Computed values

[transition-state theory on PBE0-D3(BJ)] gas-phase reaction WHBr3 → WBr2 + HBr (remark: not checked against measurements; the products need a change of spin): log10 k_uni (s⁻¹) in the high-pressure limit at 200 °C = -20.1, log10 k_uni (s⁻¹) in the high-pressure limit at 300 °C = -14.0, log10 k_uni (s⁻¹) in the high-pressure limit at 400 °C = -9.8
[r²SCAN+rVV10//rev-vdW-DF2] the reaction SiBr2CH3* → SiBrCH3* + Br* on Si-terminated TaSi2(10-12) (remark: the same calculation in rev-vdW-DF2 missed its lab check): activation energy from the adsorbed reactant = 0.00 eV
[RPBE] single Mo adatom on the Mg(0001) surface (remark: the same calculation in r2SCAN+rVV10 missed its lab check on metal adatoms): E_ads (vs. isolated atom, negative = bound) = -1.545 eV
[r²SCAN+rVV10 with HSE06 band edges] zinc-blende InAs in F-43m, Ge on As's site (remark: spin-orbit coupling matters here, and is left out; may be too deep; only probably shallow; this method missed its lab check): acceptor ionization energy (0/−) = 0.12 eV, E_c − ε(0/−) = 0.31 eV; vs expt.: InAs (F-43m): defect level above the valence band = 14 meV (for Ge, acceptor, As site), defect level above the valence band = 0.014 eV (for Ge, acceptor)
[r²SCAN+rVV10 on rescaled PBEsol geometries] hexagonal ruthenium metal in No. 194, [12̄10]-oriented step edge, as found on vicinal surfaces inclined toward (101̄0), on the (101̄1) face, vicinal surface: (303̄2), unreconstructed, step height: one layer, terrace width: 13.4 Å, terrace termination: short d_12, edge termination: 2nd lowest PBEsol energy, min. CN: 6 (Ru) (remark: run without spin, though a magnetic state lies lower; such dipoles came out smaller than the few measured ones): step-induced dipole moment μ per edge repeat (μ > 0 lowers the work function) = 0.315 D
[r²SCAN+SOC] orthorhombic BaIrIn₂ in No. 63, relaxed using the r2SCAN functional, a the shortest axis and b the longest: specific Sharvin conductance, (001) plane = 0.319 ×10¹⁵ S/m², specific Sharvin conductance, (100) plane = 0.388 ×10¹⁵ S/m², specific Sharvin conductance, (010) plane = 0.210 ×10¹⁵ S/m², specific Sharvin conductance, (110) plane = 0.373 ×10¹⁵ S/m², specific Sharvin conductance, (101) plane = 0.383 ×10¹⁵ S/m², specific Sharvin conductance, (011) plane = 0.310 ×10¹⁵ S/m²
[DFT (PBEsol)] Cl_O substitution in the Mo(110)/amorphous SiO₂/Mo(110) sandwich containing 1.8 extra O per nm², 2.0 Å from the outermost electrode layer at interface 1, site with 2 Mo + 1 Si nearest neighbours, areal density 8.9×10¹³ cm⁻² (remark: one site in one model; the defect moves or rebonds away from this site; includes another atom's leaving its site; includes a wider rearrangement of the stack; only its sign was checked against measurements): electron Schottky barrier shift (positive if the effective work function rises) = 0.08 eV
[DLPNO-CCSD(T)/CBS//B3LYP-D4 plus ωB97M-V/SMD solvation] HF-mediated Si–N bond cleavage in the SiF₃-NHSiH₃ cluster model of SiN_x in water, 1 M etchant, 3 more waters treated explicitly, associative channel (remark: this method missed its lab check; ωB97M-V's Si-N barriers are far below those from measured etch rates): Gibbs energy of activation at 25 °C taken as the largest increase from the reactants or any preceding minimum = 47.2 kJ mol⁻¹, log10 of the per-bond transition state theory rate in s⁻¹ at 25 °C in 1 M etchant = 4.5
[r²SCAN+rVV10] monolayer GeS (SnS type), at -2% strain along the zigzag axis with the other axis held, uniform polarization reversal at fixed lattice, at the transition state (remark: not checked against measurements): minimum Ge–S distance for 5-fold coordinated Ge = 2.33 Å, longest Ge–S bond distance at the 5-coordinate Ge site = 3.35 Å
[scalar-relativistic ωB97M-V] Br–Sr pair (neutral atoms, isolated), unrestricted formalism, lowest electronic state obtained (remark: unlike r2SCAN's): number of unpaired electrons (n_α − n_β) at r = 1.3 Å = 1
[PBEsol ΔSCF on r²SCAN+rVV10 geometries] uncovered (110) face of molybdenum, surface Mo atom (bonded to 10 Mo, and to Hf and I of the adsorbate; level with the adsorbate-free surface's top heavy atom; one of 4 alike) beside intact adsorbed HfI4, at a coverage of 0.89/nm² (remark: its lab check passed, but had no case like this; partly dissociated, with a bond stretched by over 18%): Mo 3d5/2 binding energy (referenced to the Fermi level, calibrated to one measured line) = 227.65 eV, Mo 3d5/2 relative binding energy (substrate line set to zero) = -0.25 eV
[RPA+rSE@PBEsol//r²SCAN+rVV10] RuCp2 adsorbed on bare monoclinic HfO2(001), coverage 0.95 per nm², intact (remark: not checked against measurements; the surface is metastable, as it has a lower form; a bond of the surface opens): adsorption energy, negative when adsorption is favourable = -1.25 eV
[ωB97X-D3(BJ)] gaseous SnH3F⁺, doublet, rearranged, cation of: fluorotrihydridotin: ZPVE = 0.626 eV, lowest harmonic frequency = 158 cm^-1, maximum harmonic vibrational wavenumber = 3928 cm^-1
[harmonic transition-state theory on optB88-vdW//rev-vdW-DF2] the reaction NH2* → NH* + H* on Ni(111) (remark: the same calculation in rev-vdW-DF2 missed its lab check on barriers): log10 k_f(200 °C) in s⁻¹ = 6.3, log10 k_f(300 °C) in s⁻¹ = 7.5, log10 k_f(400 °C) in s⁻¹ = 8.3, log₁₀(k_−1/s⁻¹), reverse step, per site with θ = 1 for each reacting adsorbate, T = 300 °C = 4.0
[HSE06 hybrid DFT] alpha-quartz silicon dioxide in No. 154, Hᵢ–Sn_Si pair, charge 0, spin 1/2, about C1 symmetry, nucleus: O with 1 Si at 1.59 Å and 1 Sn at 1.94 Å, 1.94 Å from the atom with the most spin: principal component of A(¹⁷O) with the smallest absolute value = -76.6 MHz, ¹⁷O A-tensor eigenvalue of intermediate magnitude = -76.8 MHz, ¹⁷O principal hyperfine coupling constant (largest in magnitude) = -132 MHz, core spin-polarisation contribution to A_iso(¹⁷O) = 13.5 MHz
[DD-RSH-CAM] In4AsP3 in P-43m, interstitial Cu, an ordered alloy: shortest Cu–P bond length, q = +1 = 2.46 Å
[r²SCAN + T-matrix and Boltzmann transport] aluminium antimonide, Niᵢ defect, charge q = 0, n_def = 1×10²⁰ cm⁻³ (remark: this method missed its lab check): lattice thermal conductivity at 300 K with a boundary scattering length of 20 nm = 4.50 W/m-K, lattice thermal conductivity at 300 K with a boundary scattering length of 100 nm = 9.32 W/m-K, lattice thermal conductivity at 300 K with a boundary scattering length of 1000 nm = 17.7 W/m-K
[r²SCAN+rVV10] organosilicate glass (SiCOH) with one methyl group to three Si (modelled as Si30C10O55H30), one Cl2 molecule, at one cell's bottleneck, in a ring of 9 Si and 9 O atoms, centred 2.11 Å from the nearest atom of the undisturbed glass, closest contact Cl to O 2.58 Å, at the transition state (remark: the glass is a bond-switching model; a lower path may be missing): net Bader charge on the molecule = -0.03 e, intramolecular bond distance = 1.972 Å, maximum host-atom displacement = 1.66 Å, strain energy E_strain of the host glass = 0.69 eV
[binary-encounter-Bethe (BEB) theory on Hartree-Fock orbitals with an ωB97M-V threshold] gaseous TaCl4(dmae), name: tetrachloro(2-dimethylaminoethoxo)tantalum (remark: not checked against measurements; Hartree-Fock's electronic state may differ from DFT's): electron collisional ionisation rate coefficient in a Maxwellian plasma with kT_e = 2 eV = 3.8e-16 m³/s, electron collisional ionisation rate coefficient in a Maxwellian plasma with kT_e = 3 eV = 3.9e-15 m³/s, electron collisional ionisation rate coefficient in a Maxwellian plasma with kT_e = 5 eV = 3.1e-14 m³/s, electron collisional ionisation rate coefficient in a Maxwellian plasma with kT_e = 10 eV = 1.8e-13 m³/s
[HSE06-D3(BJ)//r²SCAN+rVV10] MgO (100) surface, no adsorbates, reaction Mg* + 2 CH3OH(g) → Mg vacancy holding 2 H + Mg(OCH3)2(g) at a top Mg atom (originally bonded to 5 O), A = 1.41 nm² per surface cell (remark: r2SCAN+rVV10 missed its lab check on which materials etch): overall energy of reaction per atom etched = 3.11 eV
[RPBE on rescaled r²SCAN geometries] hexagonal tantalum mononitride in No. 187, freestanding [0001]-oriented nanowire, 1.07 nm in diameter,, wire stoichiometry Ta₁₂N₁₂, 24-atom 1D unit cell, alternative spin state, summed moment 0 μB/cell, max. local moment 0.3 μB (remark: functionals differ widely on its moments): ΔE per 24-atom cell with respect to the magnetic configuration with moments of up to 0.08 μB totalling 0 μB = 0.007 eV
[HSE06 on r²SCAN geometries] amorphous InGaZnO4 of low density (5.53 g/cm³), H atom (of a hydroxyl; nearest O at 0.967 and 2.27 Å; its O has Zn at 1.96 Å (which has 5 O), In at 2.12 Å (4 O)) at interstitial H (charge -1; as a hydroxyl; nearest metals Zn at 2.4 Å, Ga at 2.5 Å, In at 2.5 Å, In at 2.8 Å and Ga at 3.2 Å) (remark: such values missed their lab check, which had only other elements; a learned potential made the glass; metals trap two of the electrons, and in HSE06 such forms are almost never as stable as charge +1; includes a lasting rearrangement of the glass): quadrupolar coupling C_Q(²H) = 0.297 MHz, quadrupolar asymmetry = 0.04
[DFT-LDA] anatase-type TiO₂ with Ti-site co-doping by 2 Mg and 4 Ta per 12 formula units, most stable of the configurations tested, unstressed P1̄ structure, axes as in ideal anatase with a ≤ b, single-domain constant-strain values at 0 K (remark: the same calculation in r2SCAN+rVV10 missed its lab check): large-signal permittivity along a over ±1 MV/cm = 40.1, induced polarization along the a axis at E = 1 MV/cm = 3.47 μC cm⁻², energy stored per unit volume at 1 MV/cm in the a direction = 1.73 J/cm³
[r2SCAN meta-GGA] 4H-carborundum in No. 186, Mg_Si–Mg_Si pair, 4H polytype, charge -1, C1 but nearly Cs symmetry, local vibrational mode: the 3rd highest of 3, mostly of atoms other than the defect's Mg, in a phonon gap (remark: its lab check passed, but had no case like this; the ground state's spin is unsure; a nearby empty level may soften the modes too much): harmonic isotopic frequency shift on replacing ²⁴Mg with ²⁶Mg at the defect's Mg site = -0.8 cm^-1
[r²SCAN+rVV10] 1L-WS₂ on 1L-MoS₂ (antiparallel, AbA CbC), site order bottom to top, uppercase = anion, coherently strained layers, symmetric double-gate doping, T_el = 300 K, fixed ions (remark: not checked against measurements): electronic free energy relative to AbA BaB stacking with 3×10¹³ holes per cm² = 16.50 meV per unit cell, electronic free energy relative to AbA BaB stacking with 1×10¹³ holes per cm² = 16.40 meV per unit cell, electronic free energy relative to AbA BaB stacking with 0.3×10¹³ holes per cm² = 16.32 meV per unit cell, electronic free energy relative to AbA BaB stacking with no carriers = 16.28 meV per unit cell, electronic free energy relative to AbA BaB stacking with 0.3×10¹³ electrons per cm² = 16.27 meV per unit cell, electronic free energy relative to AbA BaB stacking with 1×10¹³ electrons per cm² = 16.24 meV per unit cell
[PBE0-D3(BJ)/SMD//B3LYP-D4] Si–N bond scission by NH₄⁺/HF₂⁻ in water for the Si(NH₂)₃-NHSiH₃ cluster model of silicon nitride, explicit solvation by 3 extra waters, 1 molar etchant in preassociated form, associative channel (remark: this method missed its lab check; probably overstates the barrier, as another protonated group would leave first; ωB97M-V's Si-N barriers are far below those from measured etch rates): maximum Gibbs energy rise from the reactants or any on- or off-path minimum to a later transition state at 25 °C = 40.2 kJ mol⁻¹, log10 k (Eyring, per bond, k in s⁻¹, 25 °C, 1 M preassociated etchant) = 5.7
[LAK on r²SCAN geometries] amorphous Ga₂O₃, Ga atom (bonded to 5 O; 3.95 Å from the defect) at an O vacancy holding one H (charge +1; as H on metal; the missing O was bonded to 3 Ga; nearest metals Ga at 1.8 Å, Ga at 1.9 Å, Ga at 2.4 Å, Ga at 3.3 Å and Ga at 3.6 Å) (remark: such values missed their lab check; a learned potential made the glass; the sign means little, as η is near 1): C_Q(⁷¹Ga) = -10.7 MHz
[DFT (PBEsol)] Fe-doped polar orthorhombic ZrO₂ (Pca2₁) with Fe on 6.25% of cation sites and charge-compensating vacancies on 1.56% of O sites, mechanically free, single Zr₃₀Fe₂O₆₃ SQS, monodomain, long axis as 1, polarization as 3, sign of P taken from the fluorite reference (remark: not checked against measurements): C44 = 70 GPa, C55 = 68 GPa, C66 = 103 GPa
[RPBE on r²SCAN+rVV10 geometries] one Ca atom on free-standing monolayer 1H-MoS2 with two neighbouring empty S columns (remark: not checked against measurements; assumes that the spin changes freely): ΔE‡ for passage through the sheet, relative to the landing site = 4.13 eV
[r²SCAN+rVV10] P on Se's site in free-standing monolayer PdSe2 (pentagonal): q at E_F = E_VBM + E_g/2 = 0.00 e
[r²SCAN+rVV10] uncovered (111) face of copper, surface Cu atom (bonded to 9 Cu, and to N of the adsorbate; 0.1 Å above the adsorbate-free surface's top heavy atom; one of 3 alike) beside intact adsorbed NO, at a coverage of 1.14/nm²: lower end of the Cu–Cu bond-length range = 2.49 Å, longest Cu–Cu bond length = 2.61 Å, d(Cu–N_ads) = 1.97 Å
[HSE06 hybrid DFT] N_O in amorphous In-Ga-Zn-O (In:Ga:Zn = 3:1:2), on the oxygen site formerly bound to gallium at 1.85 Å, zinc at 2.02 and 2.05 Å and indium at 2.11 Å (remark: a learned potential made the glass; not checked against measurements, and a related check on crystals missed; a single hole may be bound too weakly; one site in one model; includes a lasting rearrangement of the glass): effective electron–electron correlation energy U = -0.62 eV